A Si atom (bonded to 4 O at 1.60 to 1.61 Å; 5.2 Å into the amorphous SiO2 from the interface) in a stack of amorphous SiO2 on rutile SnO2(101) was studied in HSE06 ΔSCF (remark: atoms' shifts narrowly missed their lab check; one small model of the interface; the frozen core made Si's shifts 12% too large in test molecules), where its silicon 2p binding energy minus its average over the interior of the amorphous SiO$_{2}$ layer equals -0.10 eV. Within r2SCAN+rVV10, the etch step F2(g) → 2 F (together on 1 S) (F2 breaking its F-F bond) on monolayer WS2 (simulation cell of 1.39 nm²) is found to have a zero-point vibrational energy (ZPVE) contribution to the reaction energy from isolated reactants to product of 0.05 eV. interstitial O in amorphous In-Zn oxide (In:Zn = 1:1) (at a site where it rests at charge 0 as a peroxide ion, with O bonded to Zn at 1.96 Å, Zn at 2.09 Å, and O bonded to Zn at 2.06 Å, In at 2.13 Å, Fermi level at the conduction band minimum, against ½O2) was studied in HSE06 (remark: a learned potential made the glass; not checked against measurements, and a related check on crystals missed; one site in one model), where its E$_{f}$ (q = 0) equals 0.93 eV and its E$_{f}$ (q = -2) equals -0.04 eV. An In atom (bonded to 5 O at 2.07 to 2.39 Å) in a-In-Ga-O (cation ratio In:Ga = 1:2) (defect-free, melt-quenched sample 4) was studied in r2SCAN with semicore states (remark: such values missed their lab check, which had only other elements; a learned potential made the glass; the sign means little, as η is near 1), where its indium-115 quadrupolar coupling C_Q equals 135 MHz.